Calculations on Y₄As₂O (I4/mmm) with r2SCAN yield an elastic shear modulus of 47 GPa and a Young's modulus (Y) of 120 GPa. With r2SCAN+U, we obtain for ZrV2O7 (Pa-3) an elastic shear modulus of 32 GPa and a Young's modulus (Y) of 84 GPa. Calculations on VFe₆Ge (P4/mmm) with r2SCAN yield an elastic shear modulus of 88 GPa and a Young's modulus (Y) of 227 GPa. Calculations on Zr₃Ru₄In (R3̄m) with r2SCAN yield an elastic shear modulus of 89 GPa and a Young's modulus (Y) of 231 GPa. Calculations on Hg₂₄Cd₇MnSe₃₂ (Cm) with r2SCAN+rVV10 yield an elastic shear modulus of 12 GPa and a Young's modulus (Y) of 34 GPa. Calculations on Nd6OsTe2 (P-62m) with r2SCAN+rVV10 yield an elastic shear modulus of 28 GPa and a Young's modulus (Y) of 73 GPa. Calculations on Sc₄NiTe (Pnma) with r2SCAN yield an elastic shear modulus of 36 GPa and a Young's modulus (Y) of 92 GPa. With r2SCAN+rVV10, we obtain for Ba₄Sb₂O (I4mm) an elastic shear modulus of 21 GPa and a Young's modulus (Y) of 53 GPa. With r2SCAN, we obtain for ScZr₃ (Pm3̄m) an elastic shear modulus of 35 GPa and a Young's modulus (Y) of 91 GPa. Calculations on Cu₈Cd₃PdSn₄Te₈Se₈ (Imm2) with r2SCAN+rVV10 yield an elastic shear modulus of 17 GPa and a Young's modulus (Y) of 46 GPa. With r2SCAN+rVV10, we obtain for GaAlN2 (Pna21) an elastic shear modulus of 122 GPa and a Young's modulus (Y) of 306 GPa. With r2SCAN, we obtain for WRu5 (P-62m) an elastic shear modulus of 197 GPa and a Young's modulus (Y) of 494 GPa.